First-principles data

Ru(0001)/Al2O3(01−12) (corundum type) by r²SCAN+rVV10 (remark: this method failed a lab check: a work of adhesion's change between two substrates) -> W_sep 1.61 J/m2, work of adhesion Wad (at most 2γ_metal) 1.61 J/m2, contact angle 120 deg
Pm-3m ScPt(111) on Fm-3m Rb2O(111) by r²SCAN+rVV10 -> shortest film–substrate distance 2.01 Å, interface dipole potential 3.27 eV